DFT results

amorphous SiO2 with 4.1 OH per nm², reaction CH3O3S* + H2O → MeSO3H + OH* at a full inhibitor layer of methanesulfonic acid (bound by MeSO3H + OH* → CH3SO3* + H2O; 3.4 per nm²), 1.45 nm² cell by optB88-vdW//r2SCAN+rVV10 (remark: r2SCAN+rVV10 missed its lab check on layers' densities and losses; one patch of a glass that a learned potential made; the slab has a lower form) -> ETS − EIS, with the adsorbed state as initial state (IS) 1.02 eV, transition-state energy referenced to the reactants at infinite separation 0.39 eV, ΔEr for forming the adsorbed products from the non-interacting reactants -0.27 eV, reaction energy from the separated reactants to the separated products 0.57 eV, reaction energy between isolated reactants and isolated products, surface annealed 0.31 eV, by-product desorption energy 0.84 eV